## GaAlB2N4 (Cm), (010)-oriented surface, film thickness 4.2 Å
PBE results
conduction band minimum below the vacuum level: 3.89 eV

## HfNbC2 (P4/mmm), (110)-oriented surface, film thickness 9.1 Å
LDA results
electronic DOS in a window of about ±0.2 eV centered on the Fermi energy: 0.240 states/eV per atom

## rutile VO2 (P42/mnm), (100) surface, 4.5 Å film
PBEsol results
E_surf: 0.82 J m-2

## CoNiB2 (P21/m), (001) surface, 5.3 Å film
PBEsol results
work function Φ: 4.69 eV

## Sc2Ge2S5 (P-3m1)
HSE06 results
theoretical VBM–CBM gap: 1.38 eV

## Pd (Fm-3m), Cu substituting for Pd, 1 in 27
PBEsol results
cell length a: 3.864 Å
⟨d⟩ from the doped site to its 12 NNs: 2.707 Å
ΔV_atom/V_atom: -0.681 %

## B20 CoGe (P213), (001) surface, 9.3 Å film
optB86b-vdW results
work function Φ: 4.67 eV

## V2MoReS8, two-dimensional (2D) nanosheet
PET-OMat-S (machine-learned potential) results
heat of formation: -0.85 eV atom⁻¹

## α-germanium nitride, neutral N vacancy (site 3 of 4), 28 atoms/cell
LDA results
remark: doubtful
total spin magnetic moment of the cell: 0.327 Bohr magnetons
maximum spin magnetic moment on a single atom: 0.106 Bohr magnetons

## HfTa2NbN4 (P-6m2), substitutional W on the Hf site, 1 out of 4
PET-OMAD-S (machine-learned potential) results
substitution energy E_sub: 3.23 eV

## ZrNbCN (P3m1), (11-20)-oriented surface, film thickness 7.8 Å
PBE results
remark: doubtful: it includes the strain energy of another functional's geometry
E_surf: 3.10 J m-2

## Si5C (I-4m2), substitutional B on the C site, 1 out of 5
PBEsol results
electronic DOS in a window of about ±0.4 eV centered on the Fermi energy: 0.147 states/eV per atom